[DFT-r2SCAN] Ce-substituted Pca2₁ ZrO2, 6.25% of cation sites, (001) film with εxx = εyy = -2% in the film plane, one Zr30Ce2O64 SQS supercell, homogeneous reversal via space group Pbcm, O atoms traversing the cation planes (remark: not checked against measurements): polarisation switching barrier = 123.9 meV per formula unit, ΔE(reversed − initial), same dopant site occupancy = -0.1 meV per formula unit, Ps along c (ΔP/2) = 67.6 μC/cm2
[r2SCAN+rVV10] polar orthorhombic (Pca21) Hf0.5Zr0.5O2 with Ga on 6.25% of the cation sites and F on 3.12% of the anion sites, zero stress, one Hf15Zr15Ga2O62F2 SQS supercell, coherent switching, oxygen moving across the cation planes, Pbcm pathway (remark: not checked against measurements): polarisation switching barrier = 133.8 meV per formula unit, ΔE(reversed − initial), same dopant site occupancy = -0.5 meV per formula unit, Ps along c (ΔP/2) = 70.7 μC/cm2